Q: What does vdW-DF3-opt2 give for Ca4Ir (#141) (remark: doubtful: it includes the strain energy of another functional's geometry)?
A: The E_f is -0.27 eV per atom.

Task: estimate the rVV10 result for a sheet of V2Pt3S3Se7 (Cm) (1 layer).
Answer: E_f -0.37 eV per atom

Task: estimate the BLYP result for Y2Zn2Al (P4/mbm) (remark: doubtful: it includes the strain energy of another functional's geometry).
Answer: E_f -0.43 eV per atom

Q: What does SevenNet-0 (machine-learned potential) give for YMnNiGe2 (#119)?
A: The E_f is -0.61 eV per atom.

Q: What does r2SCAN give for RuCo2Ni3Al6 (#10) (remark: doubtful: it includes the strain energy of another functional's geometry)?
A: The E_f is -0.67 eV per atom.

Task: estimate the LDA result for FeAl6Si2 (P-62m) (remark: doubtful: it includes the strain energy of another functional's geometry).
Answer: E_f -0.16 eV per atom

Q: What does PET-MAD-S 1.6 (machine-learned potential) give for HfTi2SiC4 (P3m1)?
A: The E_f is -0.31 eV per atom.

Q: What does PBEsol give for Cu2CdGeSeTe3 (Cm)?
A: The E_f is -0.18 eV per atom.